Formula  Space group  System  Theory  Remark  Result
zirconium carbide  No. 225  silver-on-zirconium substitution  r2SCAN meta-GGA  -  Bader charge on Ag 0.46 e; atomic magnetic moment of silver 0 μB; defect relaxation volume -0.4 Å³; closest Ag-C contact 2.43 Å
one Ag atom on free-standing pristine monolayer 1H-WSe2, at 4% biaxial tension  -  where it lands  r2SCAN+rVV10  -  Bader charge of Ag 0.15 e; m_Hirshfeld(Ag) 0.50 μB; net spin magnetization 1 μB; shortest silver–selenium distance 2.86 Å
an extra Ag atom in hydrogenated amorphous carbon (a-C:H) with 36% H  -  charge +1, mean over cells  r2SCAN meta-GGA  the glass is a bond-switching model  QTAIM charge of Ag at the start of migration 0.52 e; total spin magnetic moment at the initial NEB endpoint 0.0 μB; minimum Ag–neighbour separation at the beginning of the migration path 2.15 Å; strain energy of the amorphous host at the initial state of the hop 0.15 eV
copper  No. 225  brittle cleavage along a (111) sheet of Ag solutes occupying Cu lattice sites, silver sheet of 18.09 atoms per nm², i.e. 1 per primitive 1×1 cell, uncharged cell, split between atomic planes separated by 2.06 Å, surface then relaxed with the silver on it  r2SCAN meta-GGA  -  Bader charge on Ag -0.03 e; shortest Ag-Ag interatomic distance 2.527 Å; vertical position of Ag with respect to the outermost host atom (positive outward) 2.38 Å